DFT results

Q: What does PW91 give for the (10-10) surface of Ga5AlN6 (P31m) (14.4 Å film) (remark: doubtful: it includes the strain energy of another functional's geometry)?
A: The surface energy is 1.8 J/m².

Q: What does PW91 give for the (001) surface of rock-salt TiN (Fm-3m) (6.4 Å film) (remark: doubtful: it includes the strain energy of another functional's geometry)?
A: The surface energy is 1.2 J/m².

Q: What does r2SCAN meta-GGA give for Ta₂W₂Mo(0 1 0) (Fmm2) (d_slab = 9.1 Å) (remark: doubtful: it includes the strain energy of another functional's geometry)?
A: The surface energy is 2.9 J/m².

Task: estimate the GGA-PBEsol result for TcO₂(0 1 0) (P2₁/c) (d_slab = 9.5 Å).
Answer: surface energy 1.8 J/m²

Q: What does SCAN give for the (100) surface of Ga2AlAsSb2 (Imm2) (4.3 Å film) (remark: doubtful: it includes the strain energy of another functional's geometry)?
A: The surface energy is 0.5 J/m².

Q: What does PET-OMat-S (machine-learned potential) give for Si₆C₃SnGe₂(0 1 0) (Cm) (d_slab = 5.4 Å)?
A: The surface energy is 1.3 J/m².

Task: estimate the PW91 result for InGaPAs(112̄0) (P3m1) (d_slab = 8.1 Å) (remark: doubtful: it includes the strain energy of another functional's geometry).
Answer: surface energy 0.5 J/m²

Task: estimate the GGA-PBEsol result for the (110) surface of CuZnO2 (Pmma) (6.0 Å film).
Answer: surface energy 1.0 J/m²

Q: What does AM05 give for WNi(1 1 0) (P4/mmm) (d_slab = 7.5 Å) (remark: doubtful: it includes the strain energy of another functional's geometry)?
A: The surface energy is 3.2 J/m².

Task: estimate the DFT-LDA result for AgCrTe₂(112̄0) (R3m) (d_slab = 4.1 Å) (remark: doubtful: it includes the strain energy of another functional's geometry).
Answer: surface energy 0.5 J/m²

Q: What does RPBE give for Ga₂NAs(112̄0) (P3m1) (d_slab = 3.6 Å) (remark: doubtful: it includes the strain energy of another functional's geometry)?
A: The surface energy is 0.0 J/m².

Q: What does GGA-PBE give for CaAl₂Ge₂(112̄0) (P3̄m1) (d_slab = 4.2 Å)?
A: The surface energy is 0.8 J/m².

Task: estimate the revPBE result for the (100) surface of TiVGe2Si2 (C2) (4.2 Å film) (remark: doubtful: it includes the strain energy of another functional's geometry).
Answer: surface energy 1.3 J/m²

Q: What does GGA-PBE give for the (110) surface of stishovite (SiO2) (P42/mnm) (11.9 Å film) (remark: doubtful: it includes the strain energy of another functional's geometry)?
A: The surface energy is 1.2 J/m².
In experiments on SiO2 (amorphous), the mean surface energy is 0.259 J/m² (296 K, surface in air, HF solution calorimetry).

Task: estimate the GGA-PBEsol result for CsCl-type RhAl(1 1 0) (d_slab = 8.5 Å) (remark: doubtful: it includes the strain energy of another functional's geometry).
Answer: surface energy 2.2 J/m²

Q: What does GGA-PBEsol give for NiFe(112̄0) (R3̄m) (d_slab = 6.2 Å)?
A: The surface energy is 2.6 J/m².

Q: What does PET-OMat-S (machine-learned potential) give for Hf₂Ni₂Al(1 0 0) (P4/mbm) (d_slab = 3.5 Å)?
A: The surface energy is 2.1 J/m².

Task: estimate the GGA-PBEsol result for GaAlO₃(101̄1) (R3̄) (d_slab = 4.0 Å).
Answer: surface energy 1.3 J/m²

Task: estimate the MEAM (force field) result for the (001) surface of PdAl (P213) (9.8 Å film).
Answer: surface energy 1.3 J/m²

Q: What does PET-OMat-S (machine-learned potential) give for Ru₂CoPtAl₄(1 1 0) (P4/mmm) (d_slab = 8.4 Å)?
A: The surface energy is 1.9 J/m².

Task: estimate the PET-OMAD-S (machine-learned potential) result for the (100) surface of rutile VO2 (P42/mnm) (4.5 Å film).
Answer: surface energy 0.9 J/m²

Q: What does PBEsol+U give for MgHfTiO₅(1 0 0) (C2/m) (d_slab = 10.0 Å) (remark: doubtful: it includes the strain energy of another functional's geometry)?
A: The surface energy is 1.4 J/m².

Q: What does SevenNet-0 (machine-learned potential) give for the (110) surface of zinc-blende GaN (F-43m) (11.0 Å film)?
A: The surface energy is 1.6 J/m².

Q: What does PET-OMAD-S (machine-learned potential) give for rock salt InP(1 1 0) (Fm3̄m) (d_slab = 3.9 Å)?
A: The surface energy is 0.6 J/m².
Measurements on InP (F-43m) find a surface energy of 0.86 J/m² ((110) face, fracture surface energy).

Task: estimate the WC result for B11 TiAg(1 1 0) (P4/nmm) (d_slab = 6.1 Å) (remark: doubtful: it includes the strain energy of another functional's geometry).
Answer: surface energy 1.8 J/m²

Task: estimate the r2SCAN meta-GGA result for LaRhGe₃(1 0 0) (I4mm) (d_slab = 6.6 Å).
Answer: surface energy 1.0 J/m²

Task: estimate the PET-OMat-S (machine-learned potential) result for Li₃Ga₂(0001) (R3̄m) (d_slab = 9.2 Å).
Answer: surface energy 1.6 J/m²

Task: estimate the GGA-PBE result for Al₂CS(112̄0) (R3̄m) (d_slab = 9.6 Å).
Answer: surface energy 1.4 J/m²

Task: estimate the SevenNet-l3i5 (machine-learned potential) result for D022-TiGa₃(1 0 0) (d_slab = 5.6 Å).
Answer: surface energy 1.2 J/m²

Q: What does r²SCAN+D3(BJ)-ATM give for the (010) surface of Cu2GeSe3 (Cc) (11.9 Å film) (remark: doubtful: it includes the strain energy of another functional's geometry)?
A: The surface energy is 0.5 J/m².

Task: estimate the GGA-PBEsol result for CoAuAs₂S₂(1 0 0) (P2₁) (d_slab = 5.9 Å) (remark: doubtful: it includes the strain energy of another functional's geometry).
Answer: surface energy 0.8 J/m²

Q: What does PET-OMat-S (machine-learned potential) give for Ga₃AlAs₄(0 1 0) (Cm) (d_slab = 6.1 Å)?
A: The surface energy is 0.6 J/m².